Computed values

Pt2Te (space group P63/mmc), interstitial C / DFT-r2SCAN / binding energy of a single interstitial C atom: -2.99 eV / effective volume of one added carbon atom: 16.2 Å3 / change in total magnetization of the cell upon insertion of one C atom: 0.00 Bohr magnetons
Ga3SiCN3 (space group Pm) / DFT-HSE06 / calculated bandgap energy: 3.8 eV